[rigid-ion Morse (force field)] Zn₄SnGe₃O₁₂ [Cm] (remark: doubtful: the cell and its end members may not have kept one structure): ΔE_mix vs. Ibam ZnGeO₃ and Ibam ZnSnO₃ = 6.517 meV per atom